DFT results

formula  space group  case  functional  remark  result
cobalt disilicide  Fm$\bar{3}$m  point defect Hf$_{\mathrm{Co}}$  optB86b-vdW on r2SCAN geometries  not checked against measurements  solution energy (against bulk Hf and bulk Co) 3.01 eV
GeO$_{2}$ glass  -  one Ar atom, lowest-energy solute site in one amorphous cell, centred 3.38 Å from the nearest atom of the solute-free host, minimum solute–host separation r(Ar–O) = 3.39 Å  r2SCAN+rVV10  not checked against measurements; a learned potential made the glass  solution energy (from the free gas, negative if bound) -0.26 eV; zero-point correction to the solution energy 0.01 eV
amorphous Y$_{2}$Si$_{2}$O$_{7}$ with one added Mo atom  -  in charge state +5, E$_{F}$ = (E$_{VBM}$ + E$_{CBM}$)/2, averaged over the most favourable site per cell  DFT-r2SCAN  not checked against measurements; a learned potential made the glass  solution energy (against bulk Mo) 5.14 eV; solution energy (against a free Mo atom) -0.47 eV
nickel monosilicide  Pnma  point defect Bi$_{\mathrm{Ni}}$  RPBE on r2SCAN geometries  not checked against measurements  solution energy (against bulk Bi and bulk Ni) 5.96 eV
LaAlO$_{3}$ glass  -  one N2 molecule, lowest-energy solute site in one amorphous cell, centred 2.39 Å from the nearest atom of the solute-free host, minimum solute–host separation r(N–Al) = 2.25 Å  rev-vdW-DF2 on r2SCAN+rVV10 geometries  not checked against measurements; a learned potential made the glass; bonds of the glass change  solution energy (from the free gas, negative if bound) 0.62 eV
W2C  P-31m  interstitial O, most stable site, O next to 4 W and 3 C, O taken from O2 gas  RPBE on rescaled r2SCAN geometries  not checked against measurements  solution energy (without zero-point energy) 0.18 eV; solution energy (with zero-point energy from r2SCAN) 0.24 eV
titanium carbide  Fm$\bar{3}$m  point defect Y$_{\mathrm{Ti}}$, element-rich limits at μ$_{i}$ = μ$_{i}$(pure element) or where a vacancy formation energy reaches zero, other compounds neglected  PBEsol on r2SCAN geometries  not checked against measurements  solution energy (Ti-rich, Y from bulk Y) 2.25 eV; solution energy (C-rich, Y from bulk Y) 1.58 eV
Ni$_{2}$Al$_{3}$  P$\bar{3}$m1  point defect Zr$_{\mathrm{Al}}$, most stable of the symmetry-inequivalent sites, chemical-potential limits from the pure elements or the onset of spontaneous vacancies, other compounds neglected  optB86b-vdW on r2SCAN geometries  not checked against measurements  solution energy (Ni-rich, Zr from bulk Zr) 0.10 eV; solution energy (Al-rich, Zr from bulk Zr) 1.13 eV
single Ag impurity atom in glassy SiO$_{2}$ with 1 OH group to 6 Si  -  in charge state -1, E$_{F}$ = (E$_{VBM}$ + E$_{CBM}$)/2, averaged over the most favourable site per cell  DD-PBE0 on r2SCAN geometries  not checked against measurements; the glass is a bond-switching model  solution energy (against a free Ag atom) 2.07 eV
RuSi  Pm-3m  Pd on Si's site  PBEsol on r2SCAN geometries  not checked against measurements; may not be converged with the cell's size  solution energy (against bulk Pd and bulk Si) 1.90 eV
titanium silicon carbide  P6$_{3}$/mmc  point defect Cd$_{\mathrm{i}}$  RPBE on r2SCAN geometries  not checked against measurements; it pushes an atom of Si off its site  solution energy (against bulk Cd) 2.40 eV
extra Fe atom in FSG dielectric (SiOF) (7% F)  -  charge state 0, averaged over the lowest-energy site in each cell  PBEsol on r2SCAN geometries  not checked against measurements; the glass is a bond-switching model  solution energy (against bulk Fe) 4.32 eV; solution energy (against a free Fe atom) -1.34 eV